First-principles data

Compound  Space group  System  Method  Remark  Result
InGaZnO4 (indium gallium zinc oxide)  P2/m  vanadium substitutional on Ga, Ga and Zn ordered in rows, charge 0, spin 1, about Cs symmetry, nucleus: In with 6 O at 2.16 to 2.23 Å, 3.64 Å from the atom with the most spin  HSE06  the isotropic part lacks core polarization  A(¹¹⁵In) principal value (smallest in magnitude) 17.9 MHz; principal ¹¹⁵In hyperfine coupling constant of intermediate magnitude 18.0 MHz; ¹¹⁵In HFC tensor principal value of greatest magnitude 20.4 MHz
beta-Ga2O3  -  Fe_Ga-Li_i complex, charge +1, spin 5/2, on the Ga site with 6 O at a mean 2.00 Å, about C1 symmetry, nucleus: O with 3 Ga at 1.86 to 2.11 Å and 1 Fe at 2.05 Å, 2.05 Å from the atom with the most spin  DD-PBE0 on HSE06 geometries  -  ¹⁷O A_iso -10.1 MHz; electron–nuclear dipolar coupling constant T for ¹⁷O (A∥ = A_iso + 2T) -2.87 MHz; ¹⁷O NQCC -2.67 MHz; spin-up minus spin-down electron count in the atom's Voronoi cell 0.087 electrons
SiH(CH3)3 + CF3 → Si(CH3)3 + CHF3 (abstraction, gas phase)  -  -  ωB97X-D3(BJ)  -  entropy change from separated reactants to the transition state on the doublet potential energy surface at 298 K and 1 bar -137.5 J/(mol K); ZPE(TS) − ΣZPE(isolated reactants) for the doublet path -8.0 kJ/mol
amorphous InGaZnO_x (In/Ga/Zn molar ratio 5/1/3)  -  In atom (bonded to 6 O; 3.81 Å from the defect) at an O vacancy holding one H (charge -1; as H on metal; the missing O was bonded to 2 In, 1 Ga and 1 Zn; nearest metals Ga at 1.8 Å, In at 2.1 Å, In at 2.2 Å, Zn at 2.2 Å and In at 3.5 Å)  r²SCAN  such values missed their lab check, which had only other elements; a learned potential made the glass; it may ionize in a larger cell; metals trap two of the electrons, and in HSE06 such forms are almost never as stable as charge +1  ¹¹⁵In NQCC (C_Q) -170 MHz; quadrupole asymmetry parameter η 0.84
amorphous Ga-Zn-O with Ga:Zn = 5:1  -  Ga atom (bonded to 4 O; 2.81 Å from the defect) at interstitial H (charge +1; as a hydroxyl; nearest metals Ga at 2.5 Å, Ga at 2.5 Å, Ga at 2.8 Å, Zn at 3.1 Å and Zn at 3.3 Å)  HSE06 on r²SCAN geometries  such values missed their lab check; a learned potential made the glass  ⁷¹Ga quadrupole coupling C_Q (eQV_zz/h) -7.6 MHz
[WO2(H2SiO4)(H3SiO4)(OH)(H2O)]²⁻(aq)  -  distorted octahedral, singlet, ligand bound by 2 O, protonated at O ×5; ligand, in any protonation state: silicate  B3LYP-D4/C-PCM with no outer waters  -  shortest bond length d(W–O) between the W centre and the ligand 1.943 Å; d_max(W–O_L) 2.111 Å; shortest W–oxo bond length 1.747 Å; longest W=O bond length 1.757 Å; W–O(hydroxo) bond length 1.968 Å; W–OH2 bond length 2.471 Å
bare monoclinic-phase ZrO2 (-111) substrate  -  reacted SiMe3(OMe) (split into C3H9Si (on O) and CH3O (on Zr)), coverage = 0.75/nm2  r²SCAN on r²SCAN+rVV10 geometries  other products may be lower  ΔE_vac (adsorbate-covered minus adsorbate-free surface) -0.60 eV
third transition state in the aqueous cleavage of the Si-Si bond of SiH(OH)2-SiH3 (a cluster model of silicon) by HF with H3O⁺  -  3 further explicit waters, etchant at 1 mol/L, its parts already together, associative path; at this point: 3 H transfers  B3LYP-D4/C-PCM  -  Si–Si distance to the leaving group 4.159 Å; imaginary frequency (absolute value) 477 cm⁻¹
Ge(100)-(2×1), with one H on each dimer atom  -  reaction Ge-H* + AlMe3 → Ge-Me* + AlHMe2 (ligand's swap with surface hydrogen), 1.28 nm² cell  r²SCAN+rVV10  -  ΔZPE‡ (transition state minus adsorbed state) 0.02 eV; zero-point energy correction to the transition-state energy relative to the separated reactants 0.07 eV; ΔZPE_ads before reaction 0.05 eV; zero-point vibrational energy (ZPVE) correction to the reaction energy between separated reactants and separated products 0.01 eV
the reaction Si3H8* + I* → SiH3SiH2SiH2* + HI* on Si-terminated HfSi(210) (axes b < c < a)  -  -  harmonic transition-state theory on optB88-vdW//rev-vdW-DF2  the same calculation in rev-vdW-DF2 missed its lab check on barriers; an adsorbate has partly split  base-10 logarithm of the per-site forward rate constant in s⁻¹ at 200 °C and unit coverages 1.0; base-10 logarithm of the per-site forward rate constant in s⁻¹ at 300 °C and unit coverages 3.1; base-10 logarithm of the per-site forward rate constant in s⁻¹ at 400 °C and unit coverages 4.6; base-10 logarithm of the per-site reverse rate constant in s⁻¹ at 300 °C and unit coverages 12.3
O-deficient orthorhombic Pca2_1 Hf0.5Zr0.5O2 with uncompensated vacancies on 1.56% of the O sites  -  (111) layer, 0% biaxial strain, one quasi-random Hf16Zr16O63 structure, lowest polarization-inversion path found with no constraint on the path, 32 formula units  r²SCAN+rVV10  -  average volume per cation in the transition-state structure 33.54 Å^3; calculated band gap (at the transition state) 1.65 eV
wurtzite GaN  P63mc  Sc on Ga's site next to interstitial N, charge +1, spin 1, about Cs symmetry  DD-PBE0 on HSE06 geometries  such values missed their lab check; not corrected for spin contamination; values under 150 MHz may be the supercell's  spin-spin contribution to the zero-field splitting D 17985 MHz; spin-spin ZFS parameter abs(ESS) 122 MHz